DFT results

rock-salt NbC (Fm-3m, No. 225), Cr_Nb center, 1 in every 16 substituted | GGA-PBEsol (remark: doubtful) | total spin moment ms of the cell: 0.726 μ_B